Calculated properties

According to r2SCAN, BaCa2MgCd5AsP5 (Cm, no. 8) has a m_h* along the lightest direction of 0.39 m0 and an E_g(r2SCAN)/⟨m_e*⟩ of 7.1 eV/mₑ.

According to r2SCAN, dilithium oxide (Li2O) (Fm-3m, no. 225) has a m_h* along the lightest direction of 2.19 m0, a largest principal effective mass of holes of 2.19 m0, a splitting between the spin-up and spin-down valence band maxima of 0.00 eV and a splitting between the top two valence bands at the VBM of 0.00 eV.

At the r2SCAN level, ordered Mg0.2Zn0.8O (I-4, no. 82) shows a m_h* along the lightest direction of 1.87 m0, a largest principal effective mass of holes of 1.98 m0, a splitting between the spin-up and spin-down valence band maxima of 0.00 eV and a splitting between the top two valence bands at the VBM of 0.00 eV.

According to r2SCAN, BiSbS3 (C2/m) has a m_h* along the lightest direction of 1.17 m0, a largest principal effective mass of holes of 1.78 m0, a hole density-of-states effective mass of 4.41 m0, a splitting between the top two valence bands at the VBM of 0.10 eV, a minimum VB1–VB2 splitting over states near the VBM of 0.03 eV and a splitting between the spin-up and spin-down valence band maxima of 0.00 eV.

At the r2SCAN level, calcium-ferrite-type CaGa2O4 (Pnma, no. 62) shows a m_h* along the lightest direction of 2.58 m0, a largest principal effective mass of holes of 11.83 m0, a hole density-of-states effective mass of 10.95 m0, a splitting between the top two valence bands at the VBM of 0.00 eV, a minimum VB1–VB2 splitting over states near the VBM of 0.00 eV and a splitting between the spin-up and spin-down valence band maxima of 0.00 eV.

According to r2SCAN, CaIn2SnN4 (I-42m, no. 121) has a m_h* along the lightest direction of 2.11 m0, a largest principal effective mass of holes of 2.26 m0, a hole density-of-states effective mass of 3.34 m0, a splitting between the top two valence bands at the VBM of 0.08 eV, a minimum VB1–VB2 splitting over states near the VBM of 0.00 eV and a splitting between the spin-up and spin-down valence band maxima of 0.00 eV.